When B substituting for Si at the Σ5 (310)[001] symmetric tilt grain boundary in fluorite CoSi2 (1.12 at/nm² of solute) is calculated with DFT (PBEsol) (remark: not checked against measurements; a lower structure may exist), the E_seg at the most stable site vs. the same site type in bulk CoSi2 (negative if bound) is -1.69 eV.